Task: estimate the r²SCAN+rVV10 result for a neutral Fe vacancy in ZrFeCo4 (F-43m) (24-atom cell).
Answer: near-Fermi-level density of states (DOS, window half-width ≈ 0.4 eV) 0.939 states/eV per atom, spin polarization near the Fermi level -60.45 %, total spin magnetic moment of the cell 31.3 μ_B and largest local spin magnetic moment μ_spin 3.131 μ_B